Formula, Symmetry, Case, Functional, Remark, γ_surf [J m⁻²]
CdZn2Se3, No. 9, "(010)-oriented surface, 6.1 Å film", r²SCAN, -, 0.43
Co4Cu3, No. 166, "(11-20)-oriented surface, 3.7 Å film", MEAM (force field), -, 1.81
Zr4VCN4, No. 107, "(110)-oriented surface, 9.0 Å film", GGA-PBEsol, -, 1.39
Sc6Sn2O, No. 225, "(111)-oriented surface, 10.2 Å film", r²SCAN, -, 1.18
V4ZnGeC2, No. 187, "(11-20)-oriented surface, 7.3 Å film", r2SCAN+rVV10, -, 2.88
Sc2Zr2O7, C2/m, "(110) surface, 10.6 Å film", GGA-PBEsol, doubtful: the reference from which the result counts may be unsound, 0.79
Rh3GeBi2, No. 36, "(100)-oriented surface, 11.6 Å film", LDA, doubtful: it includes the strain energy of another functional's geometry, 0.98
Y3Cu4Si2, C2/m, "(001) surface, 15.3 Å film", HISS, doubtful: it includes the strain energy of another functional's geometry, 1.21
LiGaO2, No. 122, "(110)-oriented surface, 6.3 Å film", MACE-MPA-0 (machine-learned potential), -, 1.19
Nb8V2Mo, No. 12, "(100)-oriented surface, 22.6 Å film", HSE, doubtful: it includes the strain energy of another functional's geometry, 2.72
MgCdZn3Te5, No. 8, "(010)-oriented surface, 4.4 Å film", WC, doubtful: it includes the strain energy of another functional's geometry, 0.30
Sc5SnBi4, No. 87, "(001)-oriented surface, 8.9 Å film", r²SCAN, -, 0.59
CaAuAgIn, No. 216, "(110)-oriented surface, 9.8 Å film", PET-OMAD-S (machine-learned potential), -, 0.65
NbWB, No. 63, "(001)-oriented surface, 6.3 Å film", HSE, doubtful: it includes the strain energy of another functional's geometry, 3.90
Ag9Cu, No. 123, "(110)-oriented surface, 6.1 Å film", MACE-MPA-0 (machine-learned potential), -, 0.82
Ni6Cu3Sn2Sb, No. 164, "(10-10)-oriented surface, 3.6 Å film", r²SCAN, -, 1.58
FePd2Ni5, No. 139, "(100)-oriented surface, 7.3 Å film", HSE12s, doubtful: it includes the strain energy of another functional's geometry, 0.76
Hf2Sn, No. 139, "(001)-oriented surface, 14.4 Å film", rev-vdW-DF2, doubtful: it includes the strain energy of another functional's geometry, 2.75
Cu6InSn, P-6m2, "(11-20) surface, 13.6 Å film", HSE, doubtful: it includes the strain energy of another functional's geometry, 1.10
Y5ZrSb6, No. 12, "(010)-oriented surface, 12.8 Å film", r²SCAN, -, 1.10
AuAl, No. 129, "(001)-oriented surface, 10.5 Å film", LDA, doubtful: it includes the strain energy of another functional's geometry, 1.08
ferruccite (NaBF4), Cmcm, "(100) surface, 3.4 Å film", r2SCAN+D4, doubtful: it includes the strain energy of another functional's geometry, 0.23
KZrSe2F, P21/m, "(010) surface, 3.8 Å film", SevenNet-l3i5+D3(BJ) (machine-learned potential), -, 0.52
Mg3SSe2, No. 71, "(100)-oriented surface, 9.5 Å film", HISS, doubtful: it includes the strain energy of another functional's geometry, 0.90
FeRhCoGa, No. 216, "(110)-oriented surface, 8.2 Å film", LDA, doubtful: it includes the strain energy of another functional's geometry, 2.43
K4MgCdSn2, P-6m2, "(11-20) surface, 7.8 Å film", PET-MAD-S 1.6 (machine-learned potential), -, 0.32
LuSeO3Cl, Pnma, "(010) surface, 6.8 Å film", GGA-PBEsol, -, 0.41
Ta6Cr5Mn, No. 71, "(001)-oriented surface, 13.0 Å film", GGA-PBEsol, -, 3.12
Sc3PtZn3Si2, P-62m, "(10-10) surface, 16.9 Å film", MACE-MPA-0 (machine-learned potential), -, 1.50
alpha-FeSi2, -, "(110)-oriented surface, 5.7 Å film", HISS, doubtful: it includes the strain energy of another functional's geometry, 2.59
Ta3Ru4Al, P4/mmm, "(110) surface, 10.8 Å film", r2SCAN+SOC, doubtful: it includes the strain energy of another functional's geometry, 2.45
La2Mn2CGe2, No. 12, "(010)-oriented surface, 10.2 Å film", SOGGA, doubtful: it includes the strain energy of another functional's geometry, 1.79